Crystal  System  Functional  Remark  Result
amorphous mixed oxide of indium, gallium and zinc in the atomic proportions 2:1:1  In atom (neighbours O at 2.03, 2.06, 2.23, 2.29, 2.31 and 2.35 Å; nearest metal Zn at 2.99 Å; 2.68 Å from the defect) at interstitial H (charge +1; as a hydroxyl; nearest metals In at 2.7 Å, In at 2.7 Å, In at 2.8 Å, In at 3.2 Å and Ga at 3.4 Å)  r2SCAN  such values missed their lab check, which had only other elements; a learned potential made the glass  ¹¹⁵In quadrupolar coupling constant C_Q -267 MHz; asymmetry parameter of the nuclear quadrupole interaction 0.87
(111) face of silicon with one hydrogen atom chemisorbed on each outermost atom  band of the bend of SiH bonded to three Si (8 modes per cell) at the reacting site before the step Si-H* + MoO2Cl2 → Si-MoO2Cl* + HCl, 1.2 nm² cell  r2SCAN+rVV10  -  harmonic vibrational frequency (intensity-weighted average) 626 cm^-1; harmonic wavenumber ν̃ of the deuterated analogue (D instead of H) 466 cm^-1
fluorinated wurtzite ZnO(0001) (5.6 bridging F/nm²) after substitution of 2.8 O/nm² by 2 F each  1.08 nm² cell  r2SCAN+rVV10  a rebuilt layer, which a real surface needn't reach; the polar slab has an unscreened field  vacuum potential energy step change from the unmodified surface, relative to the deep-slab potential 0.52 eV
HCl/MgO(100) (11.4 molecules nm⁻² adsorbed on the clean surface)  reaction HCl(g) → HCl(surface, split or whole), 1.41 nm² cell  HSE06//r2SCAN+rVV10  not checked against measurements; a rebuilt layer, which a real surface needn't reach  average reaction energy from zero to this coverage -1.04 eV; mean differential reaction energy over the coverage step from 8.5 per nm² to this coverage -0.76 eV
corundum (Al2O3)  vacancy–carbon defect pair (V_O–C_O), charge +1, spin 1/2, about C1 symmetry, nucleus: Al with 5 O at 1.84 to 2.06 Å and 1 C at 2.08 Å, 2.08 Å from the atom with the most spin  HSE06  the isotropic part lacks core polarization  isotropic hyperfine parameter a for ²⁷Al 77.7 MHz; axial hyperfine coupling constant b of ²⁷Al with A∥ = a + 2b 8.23 MHz
CH2CH(ads) → CH2(ads) + CH(ads) on PtSi(011) with Si termination, axes b < a < c  -  RPBE//rev-vdW-DF2  -  Ea from the adsorbed reactant 2.38 eV
amorphous InGaZnO4 (cooled at 270 K/ps)  O atom (of a hydroxyl; neighbours Zn at 2.09 Å (which has 4 O), In at 2.28 Å (6 O), In at 2.52 Å (6 O); H at 0.977 Å; 0.98 Å from the defect) at interstitial H (charge +1; as a hydroxyl; nearest metals Zn at 2.4 Å, Zn at 2.6 Å, In at 2.7 Å, Ga at 3.0 Å and In at 3.0 Å)  r2SCAN ΔSCF  a learned potential made the glass; includes a lasting rearrangement of the glass; without the cell's charged background, about 0.2 eV higher per unit of positive charge  O 1s XPS binding energy shift vs. the mean over O atoms in the defect-free film 0.84 eV
wurtzite-type GaN with zinc substituted on 8.33% and zirconium on 8.33% of the cation sites  (0001) film at -2% biaxial strain, one quasi-random Ga40Zn4Zr4N48 cell  r2SCAN  not checked against measurements  electromechanical coupling coefficient k_t² 1.5 %
β-Bi2Rh  r2SCAN structure, axes a < b < c  LAK + Boltzmann transport with a constant mean free path  the same calculation in r2SCAN missed its lab check; without dispersion, so weakly bound layers or chains may lie too far apart; a component's sign depends on the scattering that is assumed  orientationally averaged weak-field ordinary Hall coefficient at 295 K 13.3 ×10⁻¹⁰ m³/C
gas-phase ion-pair dissociation e⁻ + NHCl2 → NHCl⁺ + Cl⁻ + e⁻  -  B2GP-PLYP-D3(BJ)//ωB97X-D3(BJ)  not checked against measurements; a ground state's spin is unsure  thermochemical threshold Eth(0 K) 8.82 eV
zinc blende SiGe  boron in an interstitial position, an ordered alloy, charge -1, atom: Ge with 1 B at 2.06 Å and 2 Si at 2.28 to 2.56 Å, part of the defect  HSE06 ΔSCF on r2SCAN geometries  such values missed their lab check; one k-point can split like atoms by about 0.3 eV  Ge 2p core-level shift (CLS) referenced to the ideal bulk crystal -0.60 eV
TiCpCl adsorbed on N/Ti-terminated TiN(100)  -  rev-vdW-DF2  this method missed its lab check  ΔEf [Ti(s), CH4(g), HCl(g), H2(g) reference] 2.25 eV
amorphous GaZnO_x (Ga/Zn = 1/1)  O atom (neighbours Ga at 1.91 Å (which has 4 O), Ga at 1.93 Å (4 O), Zn at 2.07 Å (4 O), Zn at 2.24 Å (4 O); 2.84 Å from the defect) at an O vacancy (charge +1; the missing O was bonded to 1 Ga and 3 Zn; nearest metals Zn at 1.6 Å, Zn at 1.7 Å, Zn at 2.4 Å, Ga at 3.1 Å and Ga at 3.3 Å)  LAK on r2SCAN geometries  not checked against measurements; a learned potential made the glass; this form is never the stable one in HSE06  ¹⁷O isotropic hyperfine coupling constant -35.1 MHz; ¹⁷O hyperfine coupling Axx (smallest-magnitude principal value) -28.8 MHz; principal ¹⁷O hyperfine coupling constant of intermediate magnitude -29.1 MHz; ¹⁷O hyperfine principal value (largest in magnitude) -47.2 MHz
dried amorphous SiO2, with strained, exposed Si and 1.4 free OH per nm²  C atom (in C7H6O; bonded to H and 2 C; one of 5 alike) of reacted benzaldehyde (inserted into a surface Si-O bond), coverage 0.69 per nm²  PBEsol ΔSCF on r2SCAN+rVV10 geometries  its lab check passed, but had no case like this; one small patch, and a learned potential made the glass; the surface is metastable, as it has a lower form; other products may be lower  EB(C 1s) (adsorbate-free surface E_vac = 0, calibrated to one experimental line) 289.81 eV
amorphous mixed oxide of indium, gallium and zinc in the atomic proportions 2:1:2  In atom (neighbours O at 2.05, 2.07, 2.11 and 2.12 Å; nearest metal Zn at 2.95 Å; 2.16 Å from the defect) at an O vacancy (charge +1; the missing O was bonded to 3 In; nearest metals In at 2.1 Å, In at 2.2 Å, In at 2.6 Å, In at 3.3 Å and Zn at 3.5 Å)  HSE06 on r2SCAN geometries  a learned potential made the glass; this form is never the stable one in HSE06  atomic s spin population ρs in the PAW sphere 0.016 electrons; atomic p spin population (PAW sphere) 0.009 electrons; d-orbital spin population in the atom's PAW sphere 0.005 electrons
gas-phase reaction ZnMe(nBu) → ZnHMe + C4H8  C4H8: 1-butene  PBE0-D3(BJ)  not checked against measurements  Δ‡H at 298 K (one step) 176.9 kJ/mol; entropy change from reactants to transition state at 298 K and 1 bar, one step -17 J/(mol K)